Computed values

two-atom system of uncharged P and La in free space, lowest electronic state found, spin-unrestricted / scalar-relativistic r2SCAN / expectation value of S² (0.25 Å apart) 6.00 / expectation value of S² (0.3 Å apart) 1.00 / expectation value of S² (0.35 Å apart) 0.00 / expectation value of S² (0.4 Å apart) 0.00 / expectation value of S² (0.45 Å apart) 0.00 / expectation value of S² (0.5 Å apart) 2.01
H interstitial near the amorphous HfO2/amorphous InGaZnO4 interface, 1.8 Å into the amorphous HfO2 from interface 1, bonded to 1 O at charge +1, bonded to 1 In + 1 Zn at charge -1 / HISS (remark: one site in one model; one charge is only metastable; its depth differs with its charge; the same calculation in HSE06 missed its lab check) / transition level above valence band of amorphous InGaZnO4 (+1/-1) 4.60 eV
vacancy of O at the 180° domain wall on (11-20) in R3c LiNbO3, the Y wall, charge +2, defect at (0.25, 0.625, 0.875) of the non-polar parent's rhombohedral cell, one defect per 82 Å² of wall / r2SCAN+rVV10 (remark: not checked against measurements; uncorrected for its images' field, which can attract the wall) / barrier for the wall to step through the defect (easier direction) 0.179 eV / barrier for the wall to step through the defect (harder direction) 0.227 eV / highest overall climb for the wall to pass the defect (easier direction) 0.284 eV / highest overall climb for the wall to pass the defect (harder direction) 0.304 eV
the gas-phase dissociation GeCl3(acac)⁺ (rearranged) → GeCl2(acac) + Cl⁺, acac: acetylacetonato / ωB97M-V//ωB97X-D3(BJ) (remark: not checked against measurements) / dissociation energy at 0 K 7.50 eV